Calculated properties

With OFR2, we obtain for TaOsAgO<sub>6</sub> (P312) (+2% (0001) biaxial strain) a mean density of states in a window of roughly ±0.2 eV centred on E<sub>F</sub> of 0.355 states/eV per atom, a near-E<sub>F</sub> spin polarization of 60.07 % and a highest spin magnetic moment among all atomic sites of 1.355 μ_B.
With HSE, we obtain for ditantalum silicide (Ta<sub>2</sub>Si) (I4/mcm) a mean density of states in a window of roughly ±0.2 eV centred on E<sub>F</sub> of 0.380 states/eV per atom.
With GGA-PBEsol, we obtain for ordered W<sub>0.5</sub>Mo<sub>0.5</sub>Ru (P4/mmm) a mean density of states in a window of roughly ±0.2 eV centred on E<sub>F</sub> of 0.992 states/eV per atom, a ⟨v<sub>F</sub>⟩ of 5.336 10⁵ m/s, a modulus of rigidity (Hill average) of 137.5 GPa, a VRH Young's modulus of 360.6 GPa, an elastic stiffness coefficient c<sub>11</sub> of 566.9 GPa and an elastic stiffness coefficient c<sub>12</sub> of 139.7 GPa.
With r²SCAN, we obtain for HfFe<sub>5</sub> (F-43m) a mean density of states in a window of roughly ±0.2 eV centred on E<sub>F</sub> of 0.366 states/eV per atom, a near-E<sub>F</sub> spin polarization of -26.74 %, a modulus of rigidity (Hill average) of 94.04 GPa, a VRH Young's modulus of 237.5 GPa, an elastic stiffness coefficient c<sub>11</sub> of 275.8 GPa and an elastic stiffness coefficient c<sub>12</sub> of 112.2 GPa.
With rVV10, we obtain for tantalum diselenide (TaSe<sub>2</sub>) (Fmm2) (+1% (010) biaxial strain) a mean density of states in a window of roughly ±0.2 eV centred on E<sub>F</sub> of 0.873 states/eV per atom, a ⟨v<sub>F</sub>⟩ of 2.455 10⁵ m/s, an elastic strain energy of 2.736 meV per atom and an avg. in-plane stress (+ = tension) of 1.847 GPa.
With optB88-vdW, we obtain for TaPt<sub>2</sub>Se<sub>3</sub>Te<sub>3</sub> (Cm) (at p = 4 GPa) (remark: doubtful: the average over energy may be far from the value at the Fermi level itself, and can even change the other way) a mean density of states in a window of roughly ±0.2 eV centred on E<sub>F</sub> of 0.499 states/eV per atom.
Calculations on CoZn (P4/mmm) with vdW-DF-cx yield a mean density of states in a window of roughly ±0.2 eV centred on E<sub>F</sub> of 1.582 states/eV per atom, a ⟨v<sub>F</sub>⟩ of 2.275 10⁵ m/s, a near-E<sub>F</sub> spin polarization of -78.83 % and a highest spin magnetic moment among all atomic sites of 1.106 μ_B.
With HSE, we obtain for BaCu<sub>2</sub>Ga<sub>5</sub> (Immm) a mean density of states in a window of roughly ±0.2 eV centred on E<sub>F</sub> of 0.279 states/eV per atom.
With WC, we obtain for Y<sub>3</sub>Ge<sub>7</sub> (Cmmm) a mean density of states in a window of roughly ±0.2 eV centred on E<sub>F</sub> of 0.387 states/eV per atom.
With r²SCAN+SOC, we obtain for Ti2Sn (P63/mmc) (+3.6% shear strain between [1-100] and [0001]) (remark: doubtful: the average over energy may be far from the value at the Fermi level itself, and can even change the other way) a mean density of states in a window of roughly ±0.2 eV centred on E<sub>F</sub> of 0.486 states/eV per atom.
With TM, we obtain for ordered Ti<sub>2</sub>In<sub>0.5</sub>Ga<sub>0.5</sub> (C2/m) (remark: doubtful: the average over energy may be far from the value at the Fermi level itself, and can even change the other way) a mean density of states in a window of roughly ±0.2 eV centred on E<sub>F</sub> of 0.842 states/eV per atom.
With r²SCAN, we obtain for Hf<sub>3</sub>AlAs (Cmcm) a mean density of states in a window of roughly ±0.2 eV centred on E<sub>F</sub> of 0.569 states/eV per atom, a modulus of rigidity (Hill average) of 49.03 GPa, a VRH Young's modulus of 129.2 GPa, a Poisson's ratio (Hill) of 0.317, a speed of sound (longitudinal, polycrystalline) of 4.249 km s⁻¹ and a transverse acoustic velocity v<sub>T</sub> in polycrystalline form of 2.197 km s⁻¹.
With r²SCAN, we obtain for PtSn<sub>4</sub> (Ccce) (uniaxially strained by +1% along [100], zero transverse strain) a mean density of states in a window of roughly ±0.2 eV centred on E<sub>F</sub> of 0.280 states/eV per atom, an elastic strain energy of 1.031 meV per atom and an applied uniaxial stress (σ > 0 for tension) of 1.298 GPa.
Calculations on YRh<sub>2</sub>P<sub>2</sub> (P4/nmm) with HSE yield a mean density of states in a window of roughly ±0.2 eV centred on E<sub>F</sub> of 0.310 states/eV per atom.
Calculations on UNi<sub>5</sub>Si<sub>3</sub> (P4/mmm) with PBEsol+SOC (remark: doubtful) yield a mean density of states in a window of roughly ±0.2 eV centred on E<sub>F</sub> of 1.680 states/eV per atom and a highest spin magnetic moment among all atomic sites of 0.010 μ_B.
With BEEF-vdW, we obtain for HfV<sub>2</sub>C<sub>2</sub> (R-3m) a mean density of states in a window of roughly ±0.2 eV centred on E<sub>F</sub> of 0.455 states/eV per atom.
Calculations on CoAl (P213) (on the lattice of PtAl) with MS2 yield a mean density of states in a window of roughly ±0.2 eV centred on E<sub>F</sub> of 0.716 states/eV per atom, a near-E<sub>F</sub> spin polarization of -75.47 % and a highest spin magnetic moment among all atomic sites of 1.281 μ_B.
Calculations on PbSi<sub>8</sub>C (R3m) with r²SCAN (remark: doubtful) yield a mean density of states in a window of roughly ±0.2 eV centred on E<sub>F</sub> of 0.105 states/eV per atom.
With AM05, we obtain for V<sub>3</sub>Al<sub>2</sub>C<sub>2</sub>N<sub>3</sub> (R3m) a mean density of states in a window of roughly ±0.2 eV centred on E<sub>F</sub> of 0.377 states/eV per atom.
Calculations on OsCl2F6 (R-3) with rev-vdW-DF2 (remark: doubtful: the average over energy may be far from the value at the Fermi level itself, and can even change the other way) yield a mean density of states in a window of roughly ±0.2 eV centred on E<sub>F</sub> of 0.846 states/eV per atom.
Calculations on Ti<sub>2</sub>Tl<sub>3</sub> (Fdd2) ([001], [010] shear strain component = +3.6%) with r²SCAN yield a mean density of states in a window of roughly ±0.2 eV centred on E<sub>F</sub> of 0.652 states/eV per atom, an elastic strain energy of 2.980 meV per atom and a stress in shear of 1.220 GPa.
With r²SCAN, we obtain for indium monoselenide (InSe) (Pm-3m) (at the lattice parameters of InTe) a mean density of states in a window of roughly ±0.2 eV centred on E<sub>F</sub> of 0.595 states/eV per atom and a ⟨v<sub>F</sub>⟩ of 5.776 10⁵ m/s.
Calculations on UCuP<sub>2</sub> (I4/mmm) with GGA-PBEsol yield a mean density of states in a window of roughly ±0.2 eV centred on E<sub>F</sub> of 1.299 states/eV per atom, a near-E<sub>F</sub> spin polarization of 62.13 % and a highest spin magnetic moment among all atomic sites of 1.332 μ_B.
With MS0, we obtain for Na<sub>4</sub>Al<sub>3</sub>Ge (Pmm2) a mean density of states in a window of roughly ±0.2 eV centred on E<sub>F</sub> of 0.339 states/eV per atom.
With GGA-PBEsol, we obtain for LaY<sub>3</sub>Co<sub>2</sub>In<sub>2</sub> (Cm) ((001) plane strained biaxially by +2%, remaining dimensions unchanged) a mean density of states in a window of roughly ±0.2 eV centred on E<sub>F</sub> of 0.745 states/eV per atom, an elastic strain energy of 7.367 meV per atom and an avg. in-plane stress (+ = tension) of 2.482 GPa.
With WC, we obtain for TiAgAl<sub>3</sub> (P3m1) a mean density of states in a window of roughly ±0.2 eV centred on E<sub>F</sub> of 0.641 states/eV per atom.
With HSE03+SOC, we obtain for La<sub>3</sub>Pt<sub>2</sub>Ge<sub>2</sub> (Immm) (at the lattice parameters of La<sub>3</sub>Ni<sub>2</sub>Ge<sub>2</sub>) a mean density of states in a window of roughly ±0.2 eV centred on E<sub>F</sub> of 0.539 states/eV per atom.
Calculations on CuNb<sub>2</sub>Sb<sub>3</sub> (P-4m2) with GGA-PBEsol yield a mean density of states in a window of roughly ±0.2 eV centred on E<sub>F</sub> of 0.577 states/eV per atom, a modulus of rigidity (Hill average) of 82.35 GPa, a VRH Young's modulus of 205.4 GPa, an elastic stiffness coefficient c<sub>11</sub> of 207.4 GPa, an elastic stiffness coefficient c<sub>12</sub> of 106.6 GPa and an elastic stiffness coefficient c<sub>13</sub> of 85.97 GPa.
With HSE, we obtain for Co<sub>3</sub>Ag<sub>2</sub>Cu<sub>2</sub> (C2/m) a mean density of states in a window of roughly ±0.2 eV centred on E<sub>F</sub> of 0.287 states/eV per atom, a near-E<sub>F</sub> spin polarization of -23.74 % and a highest spin magnetic moment among all atomic sites of 2.240 μ_B.
Calculations on CaYCu<sub>2</sub>Ga (Imm2) with HISS yield a mean density of states in a window of roughly ±0.2 eV centred on E<sub>F</sub> of 0.279 states/eV per atom.
With BEEF-vdW, we obtain for Zr<sub>2</sub>Mo<sub>3</sub>Ni (R-3m) a mean density of states in a window of roughly ±0.2 eV centred on E<sub>F</sub> of 1.141 states/eV per atom.
Calculations on HfRh<sub>5</sub> (Cmmm) (at p = 8 GPa) with GGA-PBEsol yield a mean density of states in a window of roughly ±0.2 eV centred on E<sub>F</sub> of 1.078 states/eV per atom.